Task: estimate the r2SCAN result for CeCuF5 [C2/c].
Answer: site moments (Ce) 0.71 μB and site moments (Cu) 0.60 μB